Calculated properties

Q: What does HSE06 on r2SCAN geometries give for a Zn atom (bonded to 5 O; to 4 O without the defect; 2.40 Å from the defect) at interstitial H (charge -1; as a hydroxyl; nearest metals Zn at 2.4 Å, In at 2.5 Å, Zn at 2.8 Å, Zn at 2.8 Å and Zn at 2.9 Å) in amorphous InZnO_x (In/Zn = 2/1) (remark: such values missed their lab check; a learned potential made the glass; it may ionize in a larger cell; metals trap two of the electrons, and in HSE06 such forms are almost never as stable as charge +1; includes a lasting rearrangement of the glass)?
A: The ⁶⁷Zn quadrupolar coupling constant C_Q is 27.4 MHz.

Q: What does r2SCAN on HSE06 geometries give for a Rh substitutional on Si (Rh_Si) in 3C-SiC [No. 216] (3C polytype, charge -1, spin 1, about Cs symmetry, nucleus: Si with 4 C at 1.87 to 1.90 Å, 3.08 Å from the atom with the most spin, mean of 2 alike) (remark: the ground state is unsure; the isotropic part lacks core polarization)?
A: The ²⁹Si isotropic hyperfine coupling constant is -1.79 MHz and the b(²⁹Si) (A∥ = a + 2b) is -0.27 MHz.

Q: What does r2SCAN+rVV10 give for the band of the antisymmetric C-H stretch of CH3 bonded to N (the higher in wavenumber of 2 such; 11 modes per cell) at the reacting site after the step Hf(NMe2)4 → Hf(NMe2)3* + NMe2* on clean Ge(100)-p(2×2) with buckled dimers (1.3 nm² cell) (remark: not checked against measurements; the product may have lower forms)?
A: The absolute IR intensity A per cell (E-field perpendicular to the surface) is 31 km/mol.

Task: estimate the HSE06 on r2SCAN+rVV10 geometries result for P21/c Hf0.5Zr0.5O2 with 3.12% of the cations replaced by Be, charge-balanced by O vacancies at 1.56% site concentration (clamped to the polar phase's (111) plane at -2% biaxial strain, in its own lowest orientation, one quasi-random Zr16Hf15BeO63 cell) (remark: not checked against measurements; the monoclinic phase is strongly distorted).
Answer: ΔE relative to the polar Pca2_1 film -28.0 meV per formula unit

Task: estimate the ωB97M-V//ωB97X-D3(BJ) result for SiHCl3 + CH3SH → SiHCl2SCH3 + HCl (gas-phase protonolysis).
Answer: ΔH of reaction at 298 K 29.6 kJ/mol, ΔG of reaction at 100 °C and 1 bar 35.2 kJ/mol, ΔG of reaction at 200 °C and 1 bar 37.0 kJ/mol, ΔG of reaction at 300 °C and 1 bar 38.7 kJ/mol and ΔG of reaction at 400 °C and 1 bar 40.4 kJ/mol

Q: What does DFT (r2SCAN) give for a Si dangling bond back-bonded to two O atoms and one Si atom near the SiO2/Si0.75Ge0.25(110) interface (Si0.75Ge0.25 strained to Si) (1.4 Å into the amorphous SiO2 from interface 1, total charge -1, reaction: Si-H → bare Si + H in a nearby bond) (remark: one path at one site in one model; the bonds that change differ from those named; the top is that of another move than the named bonds'; a higher saddle may be missing; more than one step, with one saddle converged; only H's modes are counted, with one too many at the saddle; the same calculation in HSE06 missed its lab check)?
A: The ZPE correction to the forward barrier (H) is -0.030 eV, the ΔE_ZPE‡ (forward, D) is -0.021 eV, the zero-point shift of the backward barrier, protium is -0.008 eV, the zero-point shift of the backward barrier, ²H is -0.006 eV, the reaction-energy shift from zero-point motion for ¹H is -0.022 eV and the ZPE correction to the reaction energy (D) is -0.015 eV.

Q: What does HSE06 on r2SCAN geometries give for an O atom (bonded to 1 In and 3 Ga; to 1 In and 2 Ga without the defect; 3.89 Å from the defect) at an O vacancy (charge +2; the missing O was bonded to 3 Ga; nearest metals Ga at 2.1 Å, Ga at 2.3 Å, Ga at 2.7 Å, Ga at 2.7 Å and Ga at 3.8 Å) in amorphous InGaO_x (In/Ga = 1/5) (remark: such values missed their lab check; a learned potential made the glass)?
A: The ¹⁷O NMR quadrupolar coupling parameter C_Q is -1.97 MHz.

Task: estimate the G0W0@ωB97X-D3(BJ)//ωB97X-D3(BJ) result for gaseous GaMePh (name: methyl(phenyl)gallium) (remark: not checked against measurements).
Answer: binding energy of occupied level 13, counted from the highest, with levels of like energy grouped 17.1 eV, binding energy of occupied level 14, counted from the highest, with levels of like energy grouped 19.3 eV, binding energy of occupied level 15, counted from the highest, with levels of like energy grouped 21.9 eV, binding energy of occupied level 16, counted from the highest, with levels of like energy grouped 23.2 eV, binding energy of occupied level 17, counted from the highest, with levels of like energy grouped 23.4 eV and binding energy of occupied level 18, counted from the highest, with levels of like energy grouped 25.6 eV

Q: What does rev-vdW-DF2 give for HCl on the Ni/Si-terminated (111) surface of NiSi at an initial H coverage of 2.6 atoms nm⁻² (1.16 nm² cell) (remark: this method missed its lab check on clean surfaces)?
A: The binding energy to the surface (negative if bound) is -0.22 eV and the ΔE_ads relative to the clean surface (positive = weaker adsorption) is 0.05 eV.

Q: What does DFT (r2SCAN) give for polar orthorhombic (Pca21) ZrO2 with Be on 3.12% of the cation sites and compensating vacancies on 1.56% of the O sites ((001) film at -2% biaxial strain, one quasi-random Zr31BeO63 cell, uniform polarization reversal with oxygen crossing the cation planes, through Pbcm) (remark: the same calculation in r2SCAN+rVV10 missed its lab check; real films switch at far lower fields)?
A: The Ec (intrinsic, max. path slope, forward) is 20.2 MV/cm and the intrinsic coercive field for backward switching, from the steepest slope of the energy path is 15.6 MV/cm.

Task: estimate the r2SCAN+rVV10 result for the band of the bend of NH bonded to two Si (5 modes per cell) at the reacting site before the step N-H* + HfCl4 → N-HfCl3* + HCl on (10-10) surface of β-Si3N4 bearing 4.5 NH2 and 4.5 NH per square nanometer (1.3 nm² cell) (remark: such values missed their lab check in r2SCAN+rVV10).
Answer: ω_harm (lowest mode of the band) 1153 cm⁻¹ and highest harmonic frequency in the band 1170 cm⁻¹

Task: estimate the DD-r2SCAN result for an interstitial H atom adjacent to a Be substitutional on Ga (H_i–Be_Ga) in monoclinic Ga2O3 (in its lowest form at each charge) (remark: not checked against measurements).
Answer: relaxation volume ΔV_rel of the +1 charge state, Fermi energy at the valence band edge -3.7 Å3 and relaxation volume for q = +1, EF at the CBM 3.5 Å3